DFT results

slab model of the orthorhombic Pca21 Hf0.5Zr0.5O2 (100) surface (free-standing, 6 cation layers), polar axis c, Hf and Zr in alternating planes, 1×2 cell, bare, doped with 2 Nd for Hf and 1 O vacancy per 51 Å² cell, dopants in the second cation layer at the face with the lower vacuum level before doping
functional: r2SCAN on r2SCAN+rVV10 geometries
remark: not checked against measurements; the doped film is only metastable
solution energy (taking up hexagonal Nd2O3 and giving off monoclinic HfO2): 0.690 eV per Nd
change on doping in the vacuum-level step (face with the higher vacuum level before doping minus face with the lower vacuum level before doping): 0.84 eV